Simulation summary

Formula  Space group  System  Functional  Remark  Result
tetragonal Cr1 N1 Nb1  P4/nmm  Mo_{Cr}, 1 in 8  PBE  -  energy of substitution 0.06 eV
ilmenite-type MgGeO3  R-3  (0001) surface, 18.3 Å film  HSEsol  -  EA 1.62 eV
Sn2Si5Ge  P3m1  -  PBE  -  length of lattice vector a 4.094 Å; unit cell dimension c 13.48 Å
HgZnS2  P3m1  Al substituting for Hg (site 2 of 3), 1 in 9  LDA  doubtful  total spin magnetic moment of the cell 0.000 Bohr magnetons; highest spin magnetic moment among all atomic sites 0.000 Bohr magnetons
InGaAlAs3  P3m1  neutral Al-on-Ga antisite, 24-atom cell  PBEsol  -  mean outward displacement of first-shell atoms from the defect site 0.000 Å; largest displacement of a host atom 0.006 Å
tetragonal As1 La1 Mn1  P4/nmm  (100) slab, 6.0 Å film  r²SCAN+rVV10  -  density of states N(E) averaged over approximately EF ± 0.2 eV 0.727 states/eV per atom; spin polarization near the Fermi level -25.11 %; highest spin magnetic moment among all atomic sites 2.718 Bohr magnetons
orthorhombic ordered MnP0.5As0.5  Pmc2_1  -  AM05  -  theoretical energy gap 0.00 eV
trigonal As2 Ca1 Cd2  P-3m1  (11-20) slab, 8.9 Å film  MS2  -  theoretical energy gap 0.58 eV